DFT (PBE) gives Fe2P-type Pt2Ge in P-62m a formation energy of -0.34 eV per atom.
PET-OMat-S (machine-learned potential) predicts that KTlBr2 in P-3m1, No. 164 has a formation energy of -1.42 eV per atom.
PET-OMAD-S (machine-learned potential) gives GeCSi4 in C2221 a formation energy of 0.08 eV per atom.
r2SCAN+D3(BJ) predicts that Ag4Sb4Se7S in R3m (remark: doubtful: it includes the strain energy of another functional's geometry) has a formation energy of -0.22 eV per atom.
MACE-MPA-0 (machine-learned potential) gives Ba2GeSe2TeS in Pm, No. 6 a formation energy of -1.31 eV per atom.
DFT (r2SCAN) gives AlInGa6Sb6As2 in Imm2, No. 44 a formation energy of -0.24 eV per atom.
DFT (r2SCAN) predicts that Ca4I5Br3 in Cm has a formation energy of -2.14 eV per atom.
DFT (r2SCAN) gives rock-salt InN in Fm-3m, No. 225 (remark: doubtful: it includes the strain energy of another functional's geometry) a formation energy of 0.08 eV per atom. Experiment gives InN (wurtzite, P63mc) a formation enthalpy of -21 kJ/mol (298 K).
DFT (LDA) predicts that a nanosheet of Pb3SnO4 in Pm, No. 6 (1-layer slab) has a formation energy of -1.20 eV per atom.
DFT (LDA) predicts that GeSeS in Ima2 (remark: doubtful: it includes the strain energy of another functional's geometry) has a formation energy of -0.24 eV per atom.
DFT (r2SCAN) gives WZ AlAs (remark: doubtful: it includes the strain energy of another functional's geometry) a formation energy of -0.63 eV per atom. In the lab, AlAs (cubic, F-43m) shows a formation enthalpy of -116.3 kJ/mol (298 K).
DFT (PBE) predicts that SrCu2Sb2 in P4/nmm, No. 129 (remark: doubtful: it includes the strain energy of another functional's geometry) has a formation energy of -0.39 eV per atom.